Task: estimate the r²SCAN on HSE06 geometries result for Rh on Hf's site in monoclinic HfO2 [P21/c] (charge +1, spin 1, about C1 symmetry, nucleus: Hf with 7 O at 2.02 to 2.30 Å, 3.45 Å from the atom with the most spin).
Answer: Voronoi atomic spin population ρ 0.001 electrons

Q: What does hybrid DFT (HSE06) give for Mg on Si's site next to P on C's site in 4H-SiC [P63mc] (4H polytype, charge 0, spin 1/2, on the quasi-cubic site of C and the quasi-cubic site of Si, about Cs symmetry, nucleus: Si with 3 C at 1.86 to 1.88 Å and 1 P at 2.15 Å, 5.21 Å from the atom with the most spin)?
A: The Voronoi atomic spin population ρ is 0.012 electrons, the atomic s spin population ρ$_s$ (PAW sphere) is 0.001 electrons, the spin-up minus spin-down p occupation in the atom's PAW sphere is 0.006 electrons and the d-projected spin magnetization within the atom's PAW sphere is 0.001 electrons.